First-principles data

DFT (PBE) predicts that Ag2CdPb (Pmm2) has a density ρ of 9.988 g/cm^3, an average distance from each atom to its closest neighbor of 3.013 angstrom, a lattice constant a of 3.327 angstrom, a unit cell dimension b of 4.927 angstrom, a c of 5.431 angstrom and a mean bond length between the Pb site and its 12 nearest neighbours of 3.189 angstrom.

DFT (PBE) predicts that orthorhombic indium sesquioxide (Pnma) has a density ρ of 7.243 g/cm^3, an average distance from each atom to its closest neighbor of 2.132 angstrom, a lattice constant a of 5.856 angstrom, a unit cell dimension b of 3.246 angstrom, a c of 13.39 angstrom and a shortest In–X distance (X any atom) of 2.110 angstrom. When In2O3 (bcc, Ia-3) is measured, the density is 7.18 g/cm³.